DFT results

## tetragonal CoZrSi(100) surface (space group P4/nmm, no. 129), 13.0 Å film
r²SCAN+rVV10 results
DOS near EF (about ±0.2 eV): 0.643 states/eV per atom

## Pt5Cu (space group C2/m), (100) surface, 17.4 Å film
MS1 results
DOS near EF (about ±0.2 eV): 1.196 states/eV per atom

## orthorhombic PtY₂Si (space group Amm2, no. 38)
r²SCAN+SOC results
DOS near EF (about ±0.2 eV): 0.599 states/eV per atom
Fermi velocity averaged over the Fermi surface: 3.006 10⁵ m/s

## rhombohedral Sn₄Ni₂Pd (space group R3̄m, no. 166)
AM05 results
DOS near EF (about ±0.2 eV): 0.357 states/eV per atom

## InSn2Sb (space group I-42d), (110) surface, 7.0 Å film
DFT (r2SCAN) results
DOS near EF (about ±0.2 eV): 0.222 states/eV per atom

## Sc2Co2Si (space group Immm), (100) surface, 3.8 Å film
DFT (LDA) results
DOS near EF (about ±0.2 eV): 0.840 states/eV per atom

## orthorhombic ZrHf₂CN₂ (space group Immm, no. 71)
r²SCAN+SOC results
DOS near EF (about ±0.2 eV): 0.261 states/eV per atom

## monoclinic Mo₂La₂C₃ (space group C2/m, no. 12)
vdW-DF-cx results
DOS near EF (about ±0.2 eV): 0.417 states/eV per atom

## NiAlP (space group F-43m), (110) surface, 15.4 Å film
DFT-PBEsol results
DOS near EF (about ±0.2 eV): 0.214 states/eV per atom

## NpPd2Ge2 (space group I4/mmm), (100) surface, 4.1 Å film
HISS results
DOS near EF (about ±0.2 eV): 0.528 states/eV per atom
near-EF spin polarization: 7.89 %

## rhombohedral ZnCuPt₂(112̄0) surface (space group R3̄m, no. 166), 8.3 Å film
LDA (VWN) results
DOS near EF (about ±0.2 eV): 0.552 states/eV per atom

## PdAu4Ag3 (space group I4/mmm), (100) surface, 6.1 Å film
hybrid DFT (HSE06) results
DOS near EF (about ±0.2 eV): 0.238 states/eV per atom